DFT results

* Zn4TaZr5 (space group P4/mmm): GGA-PBEsol bulk elastic modulus 119 GPa
* PdMoV2, (110) film, ≈11 Å thick, Pd → Pt substitution at the outermost Pd sites: HISS workfunction 4.5 eV
* hexagonal MgB2, point defect Zr_{Mg}, site fraction 1/24: rev-vdW-DF2 density of states within about 0.4 eV of the Fermi energy 0.211 states/eV per atom
* Cu3Pd5Sn3 (space group Cm): r2SCAN+rVV10 density of states within about 0.4 eV of the Fermi energy 0.337 states/eV per atom
* Mg4Ca3 (space group I4/mmm), (101) slab, 7.4 Å thick: r²SCAN workfunction 3.1 eV
* Ga4Mn (space group Im-3m), point defect Ag_{Ga}, site fraction 1/32: GGA-PBEsol cell length a 5.525 Å, mean dopant–neighbour distance over the 2 closest atoms 2.555 Å, change in cell volume per atom 0.445 %
* RuScSr2O6 (space group R-3), point defect V_{Sr} (q = 0), 30-atom supercell, referenced to the pure elements: MACE-MPA-0 (machine-learned potential) (remark: not the ground state) formation enthalpy 6.7 eV
* Mg2AuZn3 (space group R-3m), Pb substituting for Mg, 25% Pb: r²SCAN density of states within about 0.4 eV of the Fermi energy 0.279 states/eV per atom
* fergusonite NbLuO4 (space group C2/c), point defect Na_{Nb}, site fraction 1/4: rev-vdW-DF2 (remark: doubtful: it includes the strain energy of another functional's geometry) energy of substitution 12.2 eV
* Au2CuTe4 (space group C2/m), (110) slab, 7.9 Å thick: r²SCAN calculated energy band gap 0.0 eV
* AlGa3Sb2As2 (space group Amm2): MACE-MPA-0 (machine-learned potential) modulus of rigidity (Hill average) 27.94 GPa, isotropic Young's modulus in the Voigt–Reuss–Hill (VRH) scheme 71.36 GPa, ω_max(Γ) of the simulation cell 306.1 1/cm, formation energy referenced to the Amm2 phases of Ga3AlSb4 and Ga3AlAs4 26.05 meV per atom, Voigt-Reuss-Hill Poisson ratio ν_VRH 0.277, Vickers hardness (empirical model) 4.218 GPa
* GaRuSr4O8 (space group Cmmm), point defect V_{Sr} (q = 0) (site 2 of 2), 28-atom host supercell: HSE (remark: not the ground state) calculated largest Eg near the Fermi energy 1.164 eV, calculated gap between the highest occupied and lowest unoccupied levels 0.614 eV, total magnetic moment per cell 4 Bohr magnetons, highest spin magnetic moment among all atomic sites 1.188 Bohr magnetons
* Nb3HfCN2 (space group C2), substitutional vanadium on the niobium site (site 3 of 3), site fraction 1/15: optB88-vdW density of states within about 0.4 eV of the Fermi energy 0.426 states/eV per atom
* Sn2CaTe3 (space group Immm): HSE03 calculated minimum direct band gap 0.930 eV
* AlVF5 (space group Immm), (001) slab, 7.6 Å thick: CHGNet 0.3.0 (machine-learned potential) surface energy σ 0.8 J/m^2
* Al8CuMoTa (space group Cm), point defect Cu_{Al} (q = 0) (next to 8 Al, 1 Mo and 3 Ta), 33-atom host supercell: r²SCAN average outward displacement of the defect's nearest neighbors -0.038 Å, maximum host-atom displacement 0.106 Å
* NiMgP (space group P4/nmm), (100) slab, 5.6 Å thick: r2SCAN+rVV10 workfunction 4.2 eV
* Zn2Ca2Sr5Ba3 (space group Imm2): PET-OMat-S (machine-learned potential) ΔEf -0.1 eV per atom
* ZnCo2Si (space group Fm-3m): HSE (remark: doubtful: it includes the strain energy of another functional's geometry) ΔEf -0.1 eV per atom
* Rb3FrTe2 (space group P-4m2), point defect V_{Rb} (q = 0) (site 1 of 3), 24-atom supercell, referenced to the pure elements: HSE (remark: doubtful: it includes the strain energy of another functional's geometry) formation enthalpy 2.7 eV
* NbRu2RhAl2 (space group P4mm), Co substituting for Ru (14-fold site), 1 in 8: BEEF-vdW energy of substitution 0.6 eV
* L12-ordered Pt3Co, (111) slab, 4.4 Å thick: optB86b-vdW calculated energy band gap 0.0 eV
* IrTi2Si2 (space group P4/mbm): r2SCAN+rVV10 density of states within about 0.2 eV of the Fermi energy 0.471 states/eV per atom
* PbO2 (space group Pnnm), (100) slab, 12.5 Å thick: HSEsol+SOC calculated energy band gap 0.9 eV; vs observed: bulk PbO2 (β, P42/mnm): optical gap = 1.7 eV
* Nb2C, (010) film, thickness: approx. 8 Å: GGA-PBEsol density of states within about 0.2 eV of the Fermi energy 0.713 states/eV per atom
* Ba2SeTe (space group R-3m), Sb substituting for Te, 1 in 7: HSE06+SOC total magnetic moment per cell 0.998 Bohr magnetons, highest spin magnetic moment among all atomic sites 0.417 Bohr magnetons, largest single-atom μ_orb (magnitude) 0.377 Bohr magnetons
* Ga2AgAu5 (space group I4/mcm), point defect V_{Au} (q = 0) (6-fold site), 32-atom supercell, referenced to the pure elements: WC (remark: doubtful: it includes the strain energy of another functional's geometry) formation enthalpy 0.3 eV
* SnCdPAs (space group I2_12_12_1), point defect Si_{As}, site fraction 1/10: PET-OMat-S (machine-learned potential) energy of substitution 1.2 eV
* CuNi3Sn2Sb (space group Cm), (010) surface, 6.0 Å film: GGA-PBEsol mean NN distance 2.481 Å, slab thickness d between the centres of the outermost atoms 4.270 Å, minimum distance between any two atoms 2.448 Å
* Fe13Ge3 (space group Pm-3m), point defect Cr_{Fe} (site 2 of 4), site fraction 1/26: r2SCAN+rVV10 (remark: doubtful) density of states within about 0.4 eV of the Fermi energy 0.707 states/eV per atom, spin polarization near the Fermi level -47.15 %, total magnetic moment per cell 59.55 Bohr magnetons, highest spin magnetic moment among all atomic sites 2.847 Bohr magnetons
* Sn2VS4Se2 (space group C2/m), sheet, thickness of 2 layers: HSE06+D3(BJ) highest spin magnetic moment among all atomic sites 1.138 Bohr magnetons
* MoTaSe4 (space group Pmma), sheet, thickness of 2 layers: HSE06+D3(BJ) workfunction 5.7 eV